{"compound": "freestanding (110)-oriented HfO2 thin film 8 cation layers thick, cut from the ferroelectric orthorhombic Pca2_1 phase", "system": "polar c axis, coverage of 3 NH3 per 36 Å² on each face", "method": "r2SCAN+rVV10", "remark": "not checked against measurements", "⟨q_Bader⟩ of surface O_3c [e]": -1.31, "average metal–OH bond length of surface μ_1-OH [Å]": 2.05, "mean QTAIM charge of surface OH with 1 nearest-neighbour cation [e]": -0.71}